splitting of RuO₃(OH)* into co-products RuO₃* and OH* on the (101̄1) face of ruthenium
functional: harmonic transition-state theory on RPBE//rev-vdW-DF2
remark: a bond is so stretched that an adsorbate may be little more than its pieces
log10(kf/s⁻¹) at 200 °C: 9.7
log10(kf/s⁻¹) at 300 °C: 10.4
log10(kf/s⁻¹) at 400 °C: 10.9

elementary step N₂H₄* + Cl* → NH₂NH* + HCl* on Mo(321)
functional: harmonic transition-state theory on RPBE//rev-vdW-DF2
remark: only an estimate, as no saddle converged
log10 of the forward reaction rate per site in s⁻¹ at unit coverages and 200 °C: -4.5
log10 of the forward reaction rate per site in s⁻¹ at unit coverages and 300 °C: -1.3
log10 of the forward reaction rate per site in s⁻¹ at unit coverages and 400 °C: 0.9
log10 of the site-normalized backward rate constant in s⁻¹ at unit coverages, 300 °C: 12.6